ordered Mg$_{0.5}$Cd$_{0.5}$Te$_{0.75}$Se$_{0.25}$ (#5), V$_{\mathrm{Se}}$ center, defect formation energy minimized over growth conditions by r²SCAN+rVV10 with HSE06 band edges → defect formation energy E^f for a mid-gap Fermi level 1.64 eV
SrAu$_{2}$O$_{4}$ (#88), Cl$_{\mathrm{O}}$ center, μ$_{i}$ fixed by the host's decomposition phases by r²SCAN with HSE06 band edges → defect formation energy E^f for a mid-gap Fermi level 2.52 eV
Ca3SbBO3 (P63/mmc), O on Sb's site, in the growth that favours it most by r²SCAN with HSE06 band edges → defect formation energy E^f for a mid-gap Fermi level 3.42 eV
Lu$_{3}$AlO$_{6}$ (#36), Lu$_{\mathrm{i}}$ center, defect formation energy minimized over growth conditions by r²SCAN with HSE06 band edges → defect formation energy E^f for a mid-gap Fermi level 3.84 eV
chalcopyrite AgInTe$_{2}$, Ag$_{\mathrm{In}}$ center, defect formation energy minimized over growth conditions by r²SCAN+rVV10 with HSE06 band edges → defect formation energy E^f for a mid-gap Fermi level 0.87 eV
CaSc$_{2}$S$_{4}$ (#62), Zr$_{\mathrm{Sc}}$ center, 4c position, (x, y, z) = (0.09, 0.25, 0.9), growth chemical potentials minimizing the defect's E$_{form}$ by r²SCAN with HSE06 band edges → defect formation energy E^f for a mid-gap Fermi level -0.47 eV
GaAlTe$_{3}$ (#9), Mg$_{\mathrm{Al}}$ center, defect formation energy minimized over growth conditions by r²SCAN+rVV10 with HSE06 band edges → defect formation energy E^f for a mid-gap Fermi level 0.39 eV
delafossite AgScO$_{2}$ (#166), H$_{\mathrm{i}}$ center, μ$_{i}$ fixed by the host's decomposition phases by r²SCAN with HSE06 band edges → defect formation energy E^f for a mid-gap Fermi level 1.84 eV